Calculations on Ge1 N2 Ti3 (space group P6<sub>3</sub>/mmc) with HSE06 yield a calculated bandgap energy of 0.00 eV. Calculations on Co3 Ni1 Ru2 (space group Pm) with optPBE-vdW (remark: doubtful: it includes the strain energy of another functional's geometry) yield a formation energy per atom of 0.11 eV/atom.